First-principles data

Mn2VS3 [P-6m2] by r²SCAN+rVV10 -> magnetization M 0.00 μB per atom
MnFe4N5 [I-4m2] by DFT-PBEsol -> magnetization M 0.00 μB per atom
YMnGeO5 [C2/c] by DFT (r2SCAN) -> magnetization M 0.00 μB per atom
NiAl2TiO6 [R3] by DFT (r2SCAN) (remark: the magnetic order is undecided) -> magnetization M 0.20 μB per atom
Ti6CuGa [Pm-3] by DFT (r2SCAN) (remark: the magnetic order is undecided) -> magnetization M 0.07 μB per atom
Sb2S3 [Pnma] by HSE06+D3 -> magnetization M 0.00 μB per atom
AgScMoO5 [Cmce] by r²SCAN+rVV10 -> magnetization M 0.00 μB per atom
Cu2HfRuS5 [R3m] by r²SCAN+rVV10 (remark: the magnetic order is undecided) -> magnetization M 0.02 μB per atom
KOsBeH7 [P4122] by DFT (r2SCAN) -> magnetization M 0.00 μB per atom
chalcopyrite CuAlTe2 by r²SCAN+rVV10 -> magnetization M 0.00 μB per atom
PtSc2S4 [P4/ncc] by r²SCAN+rVV10 -> magnetization M 0.00 μB per atom
CaCoCrVSe6 [P1] by DFT (r2SCAN) (remark: the magnetic order is undecided) -> magnetization M 0.60 μB per atom
CuVO4 [P21/m] by r²SCAN+U -> magnetization M 0.00 μB per atom
BiFeO4 [I41md] by hybrid DFT (HSE06) -> magnetization M 0.00 μB per atom
Ti2Mn3Sb [P-3m1] by revTPSS -> magnetization M 0.33 μB per atom
MnGeO2(BO3) [P21/c] by r²SCAN+U -> magnetization M 0.00 μB per atom
AlF3 [Pm-3m] by DFT (r2SCAN) -> magnetization M 0.00 μB per atom
InAl3N4 [I-42m] by DFT (r2SCAN) -> magnetization M 0.00 μB per atom
KGaSn7 [P-43m] by r²SCAN+rVV10 -> magnetization M 0.00 μB per atom
V2MoSe6 [P-3m1] by r²SCAN+rVV10 (remark: the magnetic order is undecided) -> magnetization M 0.00 μB per atom
Sr2YBiO6 [Pn-3] by DFT (r2SCAN) -> magnetization M 0.00 μB per atom
MnFeAl3Si [P42/mnm] by DFT (r2SCAN) -> magnetization M 0.00 μB per atom
Ti3Ta2C4 [C2/m] by DFT (r2SCAN) -> magnetization M 0.00 μB per atom
Pt2MoO7 [P21/c] by DFT (r2SCAN) -> magnetization M 0.00 μB per atom
La2VTe4 [P21/c] by r²SCAN+rVV10 -> magnetization M 0.00 μB per atom
V3ZnN [Cmcm] by DFT (r2SCAN) -> magnetization M 0.00 μB per atom
InAlSn3N4 [Pc] by r²SCAN+rVV10 -> magnetization M 0.00 μB per atom
Al2VO5 [Cmcm] by r²SCAN+U (remark: the magnetic order is undecided) -> magnetization M 0.12 μB per atom
CrSiTeO7 [P-1] by r²SCAN+rVV10 (remark: the magnetic order is undecided) -> magnetization M 0.05 μB per atom
Mn2NiGe [I4/mmm] by DFT (r2SCAN) (remark: the magnetic order is undecided) -> magnetization M 1.91 μB per atom
MgSiF6 [R-3] by DFT (r2SCAN) -> magnetization M 0.00 μB per atom
Sc2AlN3 [R3m] by DFT (r2SCAN) -> magnetization M 0.00 μB per atom